DFT results

When the vapor-phase conversion of ZrCl4 and Al(C2H5)3 into Zr(C2H5)Cl3 and Al(C2H5)2Cl by exchange of ligands is calculated with ωB97M-V//ωB97X-D3(BJ) (remark: not checked against measurements), the reaction Gibbs energy ΔrG at 100 °C and 1 bar is -4.8 kJ mol⁻¹, the reaction Gibbs energy ΔrG at 200 °C and 1 bar is -7.3 kJ mol⁻¹, the reaction Gibbs energy ΔrG at 300 °C and 1 bar is -9.9 kJ mol⁻¹ and the reaction Gibbs energy ΔrG at 400 °C and 1 bar is -12.5 kJ mol⁻¹.
When the gas-phase reaction HfCl4 + SiH3OH → Hf(OSiH3)Cl3 + HCl (second reactant: a molecular model of a lone silanol, in its smallest model; surface modeled: silica) is calculated with ωB97M-V//ωB97X-D3(BJ) (remark: not checked against measurements), the reaction Gibbs energy ΔrG at 100 °C and 1 bar is -14.4 kJ mol⁻¹, the reaction Gibbs energy ΔrG at 200 °C and 1 bar is -13.1 kJ mol⁻¹, the reaction Gibbs energy ΔrG at 300 °C and 1 bar is -11.8 kJ mol⁻¹ and the reaction Gibbs energy ΔrG at 400 °C and 1 bar is -10.5 kJ mol⁻¹.